MgMnPt2 in No. 65 by MACE-MPA-0 (machine-learned potential) -> highest zone-centre vibration of the computed cell 301.0 cm⁻¹
CaYIr4 in No. 216, +3% biaxial strain parallel to (001) by WC -> density of states within about 0.2 eV of the Fermi level 0.911 states/eV per atom, energy relative to the unstrained cell 24.00 meV/atom, mean in-plane stress, positive in tension 7.122 GPa
RbPbSbCl6 in P312, at 0.5 GPa by r2SCAN (remark: without LO-TO splitting) -> top optical phonon 246 cm-1
VMoF6 in No. 148, ε_[11-20] = +2.25%, uniaxial by HISS -> largest spin moment on one atom 2.038 μB, energy relative to the unstrained cell 0.714 meV/atom, uniaxial stress, positive in tension 0.730 GPa